DFT results

Calculations on the (11-20) surface of KScO2 in P63/mmc (8.0 Å film) with HSE06 yield a surface energy σ of 1.02 J m⁻².
With r²SCAN, we obtain for the (001) surface of B20 PtAl in P213 (7.3 Å film) a surface energy σ of 1.53 J m⁻².
Calculations on the (100) surface plane of La2Fe2O3S2 in I4/mmm (5.9 Å film) with PBEsol yield a surface energy σ of 0.98 J m⁻².
Calculations on the (11-20) surface plane of La2Pt3PdSn2 in P3m1 (9.2 Å film) with HSE06 (remark: doubtful: it includes the strain energy of another functional's geometry) yield a surface energy σ of 1.11 J m⁻².
Calculations on the (100) surface plane of In2AlAs3 in C2 (12.6 Å film) with HSE06 yield a surface energy σ of 0.65 J m⁻².
With PET-OMat-S (machine-learned potential), we obtain for the (11-20) surface plane of PbSnSe2 in R-3m (4.3 Å film) a surface energy σ of 0.15 J m⁻².
With HSE06, we obtain for the (110) surface of SrZrPt2 in P4/mmm (4.8 Å film) (remark: doubtful: it includes the strain energy of another functional's geometry) a surface energy σ of 0.88 J m⁻².
Calculations on the (001) surface of K2UO4 in I4/mmm (6.6 Å film) with MACE-MPA-0 (machine-learned potential) yield a surface energy σ of 0.15 J m⁻².
Calculations on the (11-20) surface plane of Ti2AlC in R3m (4.5 Å film) with HSE06 (remark: doubtful: it includes the strain energy of another functional's geometry) yield a surface energy σ of 2.65 J m⁻².
Calculations on the (100) surface plane of BaCu2P2 in P4/nmm (4.2 Å film) with r2SCAN+D3(BJ) yield a surface energy σ of 0.88 J m⁻².
Calculations on the (100) surface plane of C49 zirconium disilicide (7.3 Å film) with HSE12s (remark: doubtful: it includes the strain energy of another functional's geometry) yield a surface energy σ of 2.14 J m⁻².
With PET-MAD-S 1.6 (machine-learned potential), we obtain for the (110) surface plane of Y2PdGe in P2_1/m (10.0 Å film) a surface energy σ of 1.53 J m⁻².
Calculations on the (100) surface plane of Co3Ga2Ge2 in Immm (3.9 Å film) with optB88-vdW (remark: doubtful: it includes the strain energy of another functional's geometry) yield a surface energy σ of 1.12 J m⁻².
With PET-OMAD-S (machine-learned potential), we obtain for the (0001) surface plane of Au2In3 in P6_3/mmc (13.2 Å film) a surface energy σ of 0.64 J m⁻².
Calculations on the (10-10) surface plane of Ti6CuTe2 in P-62m (6.1 Å film) with HISS (remark: doubtful: it includes the strain energy of another functional's geometry) yield a surface energy σ of 1.49 J m⁻².
Calculations on the (110) surface plane of PdAgZn2 in P4/mmm (6.0 Å film) with HSE06 (remark: doubtful: it includes the strain energy of another functional's geometry) yield a surface energy σ of 1.08 J m⁻².
With PBEsol, we obtain for the (101) surface plane of SrRuGa in P4/nmm (11.3 Å film) a surface energy σ of 1.10 J m⁻².
With HISS, we obtain for the (100) surface plane of Rb2CuAuCl2Br4 in I4/mmm (3.7 Å film) (remark: doubtful: it includes the strain energy of another functional's geometry) a surface energy σ of 0.10 J m⁻².
With r²SCAN, we obtain for the (001) surface plane of NaMoF6 in Fm-3m (8.4 Å film) a surface energy σ of 0.01 J m⁻².
With rev-vdW-DF2, we obtain for the (100) surface of TiTa2NbC4 in I-4m2 (6.6 Å film) (remark: doubtful: it includes the strain energy of another functional's geometry) a surface energy σ of 1.97 J m⁻².
With LDA, we obtain for the (11-20) surface of Zr3Ta2AlC2 in P3m1 (4.7 Å film) (remark: doubtful: it includes the strain energy of another functional's geometry) a surface energy σ of 2.64 J m⁻².
With MACE-MPA-0 (machine-learned potential), we obtain for the (001) surface plane of Ag3Al in C2/c (4.7 Å film) a surface energy σ of 0.69 J m⁻².
Calculations on the (100) surface plane of PrCuSb2 in P4/nmm (6.5 Å film) with PBEsol yield a surface energy σ of 0.99 J m⁻².
With LDA, we obtain for the (100) surface of Cu2SnTe3 in Imm2 (4.3 Å film) (remark: doubtful: it includes the strain energy of another functional's geometry) a surface energy σ of 0.42 J m⁻².
With r²SCAN, we obtain for the (100) surface plane of MgLaRhSi2 in I-4m2 (10.3 Å film) a surface energy σ of 1.47 J m⁻².
Calculations on the (110) surface plane of Rb2Cd2SSe2 in C2/m (8.1 Å film) with HSE06 yield a surface energy σ of 0.27 J m⁻².
With HSE06, we obtain for the (0001) surface plane of TaRh3 in P6_3/mmc (6.6 Å film) (remark: doubtful: it includes the strain energy of another functional's geometry) a surface energy σ of 2.58 J m⁻².
With PBEsol, we obtain for the (10-10) surface plane of MgSc2B6 in P6/mmm (18.6 Å film) a surface energy σ of 3.11 J m⁻².
Calculations on the (10-10) surface of CdZn2S3 in P31m (11.7 Å film) with BLYP+D3 (remark: doubtful: it includes the strain energy of another functional's geometry) yield a surface energy σ of 0.73 J m⁻².
With SOGGA, we obtain for the (001) surface of BiAlO3 in Pcca (19.6 Å film) (remark: doubtful: it includes the strain energy of another functional's geometry) a surface energy σ of 1.58 J m⁻².
With r²SCAN, we obtain for the (0001) surface of PdNi2 in P-3m1 (12.4 Å film) a surface energy σ of 1.21 J m⁻².
Calculations on the (001) surface plane of Zr3Sn in Cmcm (7.7 Å film) with HSE06 (remark: doubtful: it includes the strain energy of another functional's geometry) yield a surface energy σ of 1.65 J m⁻².